Computed values

crystal	system	theory	remark	total ionization cross section at an incident electron energy of 100 eV [Å²]	total ionization cross section at an incident electron energy of 200 eV [Å²]	total ionization cross section at an incident electron energy of 500 eV [Å²]	total ionization cross section at an incident electron energy of 1000 eV [Å²]
gaseous CF2ClI	name: chlorodifluoroiodomethane	binary-encounter-Bethe (BEB) theory on G0W0 levels//ωB97X-D3(BJ)	not checked against measurements	11.5	9.35	5.61	3.44
gaseous Nb(NtBu)H3	name: (tert-butylimido)trihydridoniobium	binary-encounter-Bethe (BEB) theory on G0W0 levels//ωB97X-D3(BJ)	not checked against measurements	19.7	15.4	8.98	5.42
gaseous AlH2Me	name: dihydrido(methyl)aluminium	binary-encounter-Bethe (BEB) theory on G0W0 levels//ωB97X-D3(BJ)	not checked against measurements	6.90	5.14	2.87	1.70
gaseous CrO2(OH)(OtBu)	name: (tert-butoxo)(hydroxo)dioxochromium	binary-encounter-Bethe (BEB) theory on Hartree-Fock orbitals with an ωB97M-V threshold	not checked against measurements; its ionization threshold is unsure	17.7	15.1	9.40	5.84